Simulation summary

At the r2SCAN+rVV10 level, ZrO<sub>2</sub> (polar orthorhombic Pca2₁) doped with Ba on 3.12% of the cation sublattice and charge-balanced by vacancies on 1.56% of O sites ((001) film, equibiaxial strain -2%, one SQS realization, cell contents Zr<sub>31</sub>BaO<sub>63</sub>) (remark: not checked against measurements) shows a cell parameter a of 5.186 Å, a b-axis length of 4.961 Å and a unit-cell dimension along the c axis of 5.178 Å.
At the LAK on r2SCAN geometries level, an O atom (bonded to 4 Zn at 1.95 to 2.03 Å) in amorphous In-Zn-O with In:Zn = 1:5 (quenched sample no. 1, free of defects) (remark: such values missed their lab check; a learned potential made the glass) shows a ¹⁷O quadrupolar coupling constant C_Q of -2.01 MHz.
At the HSE06 level, Heusler ScPd<sub>2</sub>Sn (r²SCAN geometry) shows an areal ballistic conductance for transport normal to the (001) plane of 0.513 ×10¹⁵ S/m², an areal ballistic conductance for transport normal to the (110) plane of 0.554 ×10¹⁵ S/m² and an areal ballistic conductance for transport normal to the (111) plane of 0.572 ×10¹⁵ S/m².
At the LAK on r2SCAN geometries level, the O atom (of those within 4 Å) whose 1s level changes most at an O vacancy holding one H (charge -1; with two electrons trapped on metals) in low-density amorphous structure of InGaZnO<sub>4</sub> at 5.24 grams per cubic centimetre (remark: such values missed their lab check; a learned potential made the glass; some sites may ionize in a larger cell; some sites include a lasting rearrangement of the glass; most sites are probably less stable than at charge +1) shows a ¹⁷O C_Q magnitude (mean of 24 sites) of 3.51 MHz, a lowest absolute value of C_Q(¹⁷O) across 24 sites of 1.43 MHz, a largest absolute ¹⁷O quadrupole coupling constant C_Q among 24 sites of 5.12 MHz, a site-to-site variation in the absolute ¹⁷O quadrupole coupling constant C_Q (1σ, 24 sites) of 1.08 MHz, a ¹⁷O C_Q magnitude (mean of the 3 sites with 2 Ga and 1 Zn neighbors) of 4.30 MHz and a ¹⁷O C_Q magnitude (mean of the 3 sites with 2 In and 1 Ga neighbors) of 4.41 MHz.
According to r2SCAN, intact Si–Si bond close to the Si<sub>4</sub>O<sub>5</sub>N<sub>2</sub>/Si(001) interface (0.1 Å into the amorphous Si4O5N2 from interface 2, total charge +1, reaction: Si-H-Si → Si-Si + H on a nearby anion) (remark: one path at one site in one model; an end point may not be fully relaxed; the path dips below its start; the products have a lower arrangement; not checked against measurements) has a reaction energy ΔE<sub>r</sub> (E<sub>FS</sub> − E<sub>IS</sub>) of 0.13 eV.
At the r2SCAN level, interstitial H diffusion in diamond cubic silicon (Fd-3m, cubic) (path: the lowest for long-range travel, charge -1) shows an activation barrier for hopping of 0.40 eV.
At the r2SCAN level, Ir-Si divacancy in IrSi (Pnma) (remark: not checked against measurements; the perfect crystal would probably distort at 0 K; a lower path may exist; the crystal distorts easily, so it may depend on the cell) shows a migration volume along a of -4.1 Å³, a harmonic transition state theory (hTST) attempt frequency for jumps along a of 58 THz and an imaginary mode frequency at the transition state (absolute value), hop along a of 3.9 THz.
According to r2SCAN+rVV10, W_6 cluster on the clean TiN(100) surface (lowest-energy structure lying parallel to the surface) has a smallest W-W separation within the cluster of 2.41 Å, a shortest distance to a surface N atom of 1.98 Å, a cluster net charge from Bader analysis of 0.47 e, a Σm_Hirshfeld over the cluster atoms (spin only) of 2.6 μB and a cluster adhesion energy referenced to the unrelaxed gas-phase cluster in its supported shape (positive means bound) of 16.35 eV.